Within r2SCAN+rVV10, the reaction O-SiH2Me* + H2O → O-SiHMe(OH)* + H2 (co-reactant's ligand exchange; following O-H* + SiH3Me → O-SiH2Me* + H2; the grafted Si is bonded to one O of the surface) on (101) surface of α-cristobalite SiO₂ with 4.9 Q³ silanols per nm² (1.63 nm² surface cell) is found to have a Si-O distance at the transition state (a bond that the reaction forms) of 1.78 Å, a H-O distance at the transition state (a bond that the reaction forms) of 1.43 Å, a H-H distance at the transition state (a bond that the reaction forms) of 1.04 Å, a O-H distance at the transition state (a bond that the reaction breaks, shorter of two) of 1.06 Å, a O-H distance at the transition state (a bond that the reaction breaks, longer of two) of 1.18 Å and a Si-H distance at the transition state (a bond that the reaction breaks) of 1.84 Å.